First-principles data

wurtzite cadmium(II) sulfide, -2% biaxial strain in the (10-10) plane by PBEsol → computed lowest direct band-gap energy E_dir 1.076 eV; vs measured: unstrained CdS (wurtzite, P63mc): band gap 2.42 eV (at Γ)
monoclinic ZnAg2SiS4 in Pc by HSE06 → shortest bond length from Si to its first coordination sphere 2.127 Å, longest Si bond length in the first coordination shell 2.135 Å